At the DFT (PBE) level, RhSb3 (Im-3) shows a net magnetic moment μ of 0.00 Bohr magnetons per atom.
According to DFT (PBE), YCuAs2 (P4/nmm) has a formation energy per atom of -0.83 eV atom⁻¹.